Formula, Symmetry, Functional, Result, measured
MnAgF6, "P-1, triclinic", r²SCAN+U, density 4.53 g cm⁻³; energy above the lowest-energy combination of other phases -54 meV/atom, -
double perovskite RuPr2LiO6, -, r²SCAN, density 6.63 g cm⁻³; energy above the lowest-energy combination of other phases -52 meV/atom, -
IrCo7, "Fm-3m, cubic", PBE, density 10.92 g cm⁻³; energy above the lowest-energy combination of other phases 33 meV/atom; cohesive energy 5.28 eV per atom; N(EF) 1.37 per eV per atom, -
VFeRb2O5, "P21, monoclinic", r²SCAN, density 3.46 g cm⁻³; cohesive energy 5.01 eV per atom, -
WZrCu6S8, "F-43m, cubic", r²SCAN, density 4.56 g cm⁻³; energy above the lowest-energy combination of other phases 32 meV/atom; cohesive energy 4.44 eV per atom, -
Au3EuRb, "Imm2, orthorhombic", r²SCAN, density 10.23 g cm⁻³; energy above the lowest-energy combination of other phases 144 meV/atom; cohesive energy 3.11 eV per atom; N(EF) 0.41 per eV per atom, -
TaTi2MgN5, "Cm, monoclinic", r²SCAN, density 6.29 g cm⁻³; cohesive energy 6.22 eV per atom, -
CaSbF7, "Imma, orthorhombic", r²SCAN, density 2.96 g cm⁻³; energy above the lowest-energy combination of other phases 26 meV/atom; cohesive energy 4.25 eV per atom, -
WFe4Al2Si, P4/mmm, r²SCAN, density 8.88 g cm⁻³; cohesive energy 4.99 eV per atom; N(EF) 0.04 per eV per atom, -
ScBC5, Pmc21, PBE, density 3.02 g cm⁻³; energy above the lowest-energy combination of other phases 69 meV/atom; cohesive energy 7.29 eV per atom; N(EF) 0.14 per eV per atom, -
B2O3, Fmm2, HSE06, density 1.92 g cm⁻³, B2O3 (amorphous): density = 1.843 g/cm³
Pd7RhSe, "Amm2, orthorhombic", PBE, density 10.77 g cm⁻³; energy above the lowest-energy combination of other phases 52 meV/atom; cohesive energy 3.85 eV per atom; N(EF) 1.41 per eV per atom, -